Calculated properties

According to r²SCAN, Cl on the Si site at the (110) twin boundary in MnP-type NiSi (on a Si site at a distance of 1.9 Å from the grain boundary plane, 1 solute atom per 0.68 nm² of boundary) (remark: not checked against measurements) has a segregation energy from substitutional solution in the NiSi bulk (negative when the solute is bound) of -0.22 eV.